Calculated properties

With r2SCAN ΔSCF, we obtain for the Li_Zn–Sn_In pair in monoclinic InGaZnO4 [P2/m] (Ga and Zn ordered in rows, charge 0, on the In site with 6 O at 2.17 to 2.23 Å, atom: Sn with 6 O at 2.05 to 2.14 Å, part of the defect) (remark: such values missed their lab check, which had only other elements) a Sn 3d XPS chemical shift vs. Sn on the Ga site (q = +1) of -0.61 eV, an initial-state term of ΔEB(Sn 3d) (reference: Sn on the Ga site, defect charge +1) of -0.59 eV and a final-state component of the Sn 3d CLS (vs. Sn_Ga with q = +1) of -0.02 eV.

Calculations on the Si_Hf–Sn_Hf pair in monoclinic HfO2 (charge 0, atom: Sn with 6 O at 2.00 to 2.12 Å, part of the defect) with HSE06 ΔSCF on r2SCAN geometries (remark: such values missed their lab check, which had only other elements) yield a Sn 3d XPS chemical shift vs. Sn on the Hf site (q = 0) of 0.05 eV.

Calculations on the N_O–Sn_Si pair in low quartz (SiO2) (charge -1, atom: Sn with 1 N at 1.90 Å and 3 O at 1.95 to 1.97 Å, part of the defect) with HSE06 ΔSCF on r2SCAN geometries (remark: such values missed their lab check, which had only other elements) yield a Sn 3d XPS chemical shift vs. Sn on the Si site (q = 0) of -2.16 eV.

Calculations on the point defect In_Sn in cassiterite (SnO2) (charge -1, atom: Sn with 6 O at 2.03 to 2.08 Å, 3.2 Å from the defect) with PBEsol ΔSCF on r2SCAN geometries (remark: such values missed their lab check, which had only other elements) yield a Sn 3d BE shift vs. pristine crystal of -0.48 eV.

With PBEsol ΔSCF on r2SCAN geometries, we obtain for interstitial H in α-SnO [P4/nmm] (charge +1, atom: Sn with 3 O at 2.12 to 2.19 Å, 4.1 Å from the defect) (remark: such values missed their lab check, which had only other elements) a Sn 3d BE shift vs. pristine crystal of 0.20 eV.

With PBEsol ΔSCF on r2SCAN geometries, we obtain for the N_O–Sn_In pair in bixbyite In2O3 [Ia-3] (charge 0, on the In site with 6 O at 2.18 Å, atom: Sn with 1 N at 2.07 Å and 5 O at 2.12 to 2.13 Å, part of the defect) (remark: such values missed their lab check, which had only other elements) a Sn 3d XPS chemical shift vs. Sn on the In site (q = +1) of -0.67 eV.

Calculations on the Sn_Ga–V_Ga pair in beta-Ga2O3 (charge -2, on the Ga site with 4 O at 1.84 to 1.87 Å, atom: Sn with 6 O at 2.01 to 2.06 Å, part of the defect) with r2SCAN ΔSCF (remark: such values missed their lab check, which had only other elements) yield a Sn 3d XPS chemical shift vs. Sn on the Ga site (q = +1) of -1.69 eV, an initial-state term of ΔEB(Sn 3d) (reference: Sn on the Ga site, defect charge +1) of -1.72 eV and a final-state component of the Sn 3d CLS (vs. Sn_Ga with q = +1) of 0.03 eV.

With PBEsol ΔSCF on r2SCAN geometries, we obtain for the Sn_Si–H_i pair in Si (charge -1, atom: Sn with 4 Si at 2.56 to 2.70 Å, part of the defect) (remark: such values missed their lab check, which had only other elements; one k-point can split like atoms by about 0.3 eV) a Sn 3d XPS chemical shift vs. Sn on the Si site (q = 0) of -0.63 eV.